Computed values

Q: What does r2SCAN on r2SCAN+rVV10 geometries give for a Cl atom (in Cl3Ga; bonded to Ga, and to Si of the surface) of reacted GaCl3 (inserted into a surface Si-Si bond) on Si(100)-(2×1), with one H on each dimer atom (coverage 0.85 per nm²) (remark: other products may be lower)?
A: The ground-state Bader charge of Cl is -0.72 e, the Q_Bader of Cl (final state, incl. core-hole charge) is -0.04 e and the screening electrons gained by the adsorbate with the core hole (Bader count, which overstates charge transfer) is 0.31.

Q: What does r2SCAN on r2SCAN+rVV10 geometries give for a Cl atom (in Cl3Hf; bonded to Hf) of the adsorbed product of the step HfCl4 → HfCl3* + Cl* on clean anatase TiO2(101) surface (coverage 0.86 per nm²) (remark: the product may have lower forms)?
A: The ground-state Bader charge of Cl is -0.59 e, the Q_Bader of Cl (final state, incl. core-hole charge) is 0.11 e and the screening electrons gained by the adsorbate with the core hole (Bader count, which overstates charge transfer) is 0.26.

Task: estimate the r2SCAN on r2SCAN+rVV10 geometries result for a Cl atom (bonded to Zr, and to Al of the surface) of intact adsorbed ZrCl4 on am-Al2O3 with a surface OH concentration of 7.2 per nm² (coverage 0.90 per nm²) (remark: one small patch, and a learned potential made the glass; the surface is metastable, as it has a lower form; a bond of the surface opens).
Answer: ground-state Bader charge of Cl -0.74 e, Q_Bader of Cl (final state, incl. core-hole charge) 0.01 e and screening electrons gained by the adsorbate with the core hole (Bader count, which overstates charge transfer) 0.15

Q: What does r2SCAN on r2SCAN+rVV10 geometries give for a Cl atom (bonded to Si of the surface) of reacted SiMe3Cl (split into C3H9Si (on Si) and Cl (on Si)) on bare (010) surface of NiSi (space group Pnma, b < a and b < c) (coverage 0.89 per nm²) (remark: the thin slab distorts; the surface is metastable, as it has a lower form; other products may be lower)?
A: The ground-state Bader charge of Cl is -0.77 e, the Q_Bader of Cl (final state, incl. core-hole charge) is -0.09 e and the screening electrons gained by the adsorbate with the core hole (Bader count, which overstates charge transfer) is 0.43.